First-principles data

* MnP4O11 (space group P21/c): r²SCAN+U (remark: the magnetic order is undecided) net magnetic moment μ 0.00 Bohr magnetons per atom
* calcium metasilicate (CaSiO3) (space group P212121): r2SCAN net magnetic moment μ 0.00 Bohr magnetons per atom
* Ca2Zn(PO4)2 (space group C2/m): r2SCAN net magnetic moment μ 0.00 Bohr magnetons per atom
* Pt2Cu13 (space group P-1): r2SCAN net magnetic moment μ 0.00 Bohr magnetons per atom
* InSbSe (space group Pbam): r2SCAN net magnetic moment μ 0.00 Bohr magnetons per atom
* HfTaN (space group P4/nmm): PBEsol net magnetic moment μ 0.00 Bohr magnetons per atom
* CaVSi2O6 (space group C2/c): r²SCANh net magnetic moment μ 0.00 Bohr magnetons per atom
* MgHf4N5 (space group I4/m): r2SCAN net magnetic moment μ 0.00 Bohr magnetons per atom
* RbCdHfF7 (space group Cmcm): r2SCAN net magnetic moment μ 0.00 Bohr magnetons per atom
* Ge2As2Te5 (space group P-3m1): HSE06+D3 net magnetic moment μ 0.00 Bohr magnetons per atom
* Au3HfTe4 (space group P-43m): r²SCAN+rVV10 net magnetic moment μ 0.00 Bohr magnetons per atom
* Zr2N2S (space group P63/mmc): r²SCAN+rVV10 net magnetic moment μ 0.00 Bohr magnetons per atom
* TmPdSn (space group P-62m): r2SCAN (remark: 4f moments left out) net magnetic moment μ 0.00 Bohr magnetons per atom
* Hf3Zr2Si4 (space group P21/c): r2SCAN net magnetic moment μ 0.00 Bohr magnetons per atom
* Cs8CoAu8I16Br7 (space group P1): r²SCAN+rVV10 (remark: the magnetic order is undecided) net magnetic moment μ 0.05 Bohr magnetons per atom
* Al2Si2O7 (space group C2/c): r²SCAN+rVV10 net magnetic moment μ 0.00 Bohr magnetons per atom
* VCoOs (space group P63/mmc): r2SCAN net magnetic moment μ 0.00 Bohr magnetons per atom
* tristrontium aluminate (Sr3Al2O6) (space group R-3): r²SCAN+rVV10 net magnetic moment μ 0.00 Bohr magnetons per atom
* SiTe (space group Pnma): r²SCAN+D4 net magnetic moment μ 0.00 Bohr magnetons per atom
* TiFe15P64 (space group C2): r2SCAN net magnetic moment μ 0.00 Bohr magnetons per atom
* Ca4ZrN4 (space group P-1): r2SCAN net magnetic moment μ 0.00 Bohr magnetons per atom
* PbHg8Zn7O16 (space group C2/m): r²SCANh net magnetic moment μ 0.00 Bohr magnetons per atom
* NaBa3BiO6 (space group R-3c): r2SCAN net magnetic moment μ 0.00 Bohr magnetons per atom
* Na6CoF8 (space group Fm-3m): HSE06 (remark: the magnetic order is undecided) net magnetic moment μ 0.00 Bohr magnetons per atom